Simulation summary

When Br6 In1 Rb2 Sc1 [R-3, rhombohedral] is calculated with r2SCAN+rVV10, the energy of formation is -1.73 eV/atom.
We ran DFT (r2SCAN) on Au1 Ga4 Ir1 Y2 [Amm2, orthorhombic] and found that its absorption of a small sphere in water (400 to 700 nm) is 14 μm²/μm³ and its absorption of a small sphere in water (700 to 1350 nm) is 5.5 μm²/μm³.
When C₆H₄CoN₄O₂ [P2₁2₁2₁, orthorhombic] is calculated with r2SCAN+rVV10, the bulk over shear modulus is 2.09, the longitudinal sound speed is 3.80 km/s, the transverse sound speed is 2.05 km/s, the mean sound speed is 2.29 km/s, the Debye temperature is 309 K and the minimum lattice thermal conductivity is 0.90 W/(m K).
We ran DFT (r2SCAN) on Ge2 Mn1 Pt9 [P4/mmm, tetragonal] and found that its electrons per atom (filled shells, Mn 3d) is 5.4, its band centre from the Fermi level (filled shells, Mn 3d) is -2.78 eV, its electrons per atom (filled shells, Pt 5d) is 9.0, its band centre from the Fermi level (filled shells, Pt 5d) is -3.52 eV, its electrons per atom (filled shells, Ge 4s) is 1.6 and its band centre from the Fermi level (filled shells, Ge 4s) is -8.86 eV.
We ran DFT (r2SCAN) on B1 C4 K1 O8 [Cmcm, orthorhombic] and found that its mean Bader basin volume (K) is 19.9 Å³, its mean Bader basin volume (B) is 1.2 Å³, its mean Bader basin volume (C) is 4.5 Å³ and its mean Bader basin volume (O) is 16.8 Å³.
When Ba2 Si1 Sn1 Zn2 [P-6m2, hexagonal] is calculated with DFT (r2SCAN), the mean Bader basin volume (Ba) is 29.3 Å³, the mean Bader basin volume (Zn) is 22.9 Å³, the mean Bader basin volume (Sn) is 38.2 Å³ and the mean Bader basin volume (Si) is 33.8 Å³.
We ran DFT (r2SCAN) on La8AgZn2 [C2/m] and found that its absorption of a small sphere in water (400 to 700 nm) is 17 μm²/μm³ and its absorption of a small sphere in water (700 to 1350 nm) is 3.7 μm²/μm³.
We ran DFT (r2SCAN) on K4 O8 Sc1 Tl3 [R-3m, rhombohedral] and found that its volume is 15.2 Å³/atom.
We ran r2SCAN+U+rVV10 on NiI2F2 [Cmmm] and found that its volume is 19.6 Å³/atom.
We ran DFT (r2SCAN) on Al1 Co4 Zr1 [F-43m, cubic] and found that its permittivity at 633 nm (ε1) is -3.7 and its permittivity at 633 nm (ε2) is 24.
We ran DFT (r2SCAN) on B4 Ti3 W1 [Pm, monoclinic] and found that its field gradient Vzz (W) is 6.10 ×10²¹ V/m² and its field gradient's asymmetry (W) is 0.75.
We ran DFT (r2SCAN) on Al2 La3 Mg4 [C2/m, monoclinic] and found that its unscreened plasma energy of free electrons is 2.66 eV, its least unscreened plasma energy over polarisations is 2.19 eV, its lowest plasmon is 11.28 eV, its plasmonic quality −ε1/ε2 at 633 nm is 0.24, its sunlight absorbed by an opaque piece is 39 % and its daylight through a 10 nm film is 23 %.
When F6 Ir1 K2 Li1 [Fm-3m, cubic] is calculated with DFT (r2SCAN), the cohesive energy with spin-orbit coupling is 4.07 eV/atom.
We ran r2SCAN+rVV10 on C12H8CoN10 [C2/m] and found that its electron density of states mass is 6.9 m_e, its effective density of conduction states at 300 K is 4.6e+20 per cm³, its distance to the next conduction band of its spin is 0.00 eV, its distance to the conduction bottom of the other spin is 0.03 eV, its hole density of states mass is 16 m_e and its effective density of valence states at 300 K is 1.5e+21 per cm³.
We ran DFT (r2SCAN) on Al1 Au3 V12 [Pmmm, orthorhombic] and found that its plasma frequency is 1.50 eV, its rms Fermi velocity is 1.12 ×10⁵ m/s, its resistivity times mean free path is 27.2 ×10⁻¹⁶ Ω m², its lowest plasma frequency is 1.24 eV, its highest plasma frequency is 1.62 eV and its resistivity times mean free path along best axis is 23.5 ×10⁻¹⁶ Ω m².
When Ni6 Si1 Zn5 [Immm, orthorhombic] is calculated with DFT (r2SCAN) (remark: metallic, and in good metals electrons carry most of the heat), the bulk over shear modulus is 2.48, the longitudinal sound speed is 5.62 km/s, the transverse sound speed is 2.88 km/s, the mean sound speed is 3.22 km/s, the Debye temperature is 426 K and the minimum lattice thermal conductivity is 1.2 W/(m K).